DFT results

1. cyclo[BBB] adsorbed on Mo(110): rev-vdW-DF2 (remark: this method missed its lab check) E_f (vs. BH3(g), H2(g)) -2.98 eV
2. adsorbed OBO on Ir(111): rev-vdW-DF2 (remark: this method missed its lab check) formation energy E_f with respect to gaseous H2O, BH3 and H2 -2.23 eV
3. CN adsorbed on Ru(0001) precovered with 7.9 CH per nm², 1.02 nm² cell: rev-vdW-DF2 (remark: this method missed its lab check on clean surfaces; the layer has a lower arrangement that the search missed) formation energy E_f with respect to gaseous CH4, NH3 and H2 1.93 eV, shift in adsorption energy vs. the clean surface (positive if weaker) 0.24 eV
4. Cl_O in amorphous In-Ga-Zn-O (In:Ga:Zn = 3:1:1), O site, originally CN = 3 with r(O–Ga) = 1.85, 1.95 Å and r(O–In) = 2.16 Å, E_C − E_F = 0, w.r.t. ½Cl2 and ½O2: r2SCAN (remark: a learned potential made the glass; not checked against measurements; one site in one model) E_f (q = +1) 0.48 eV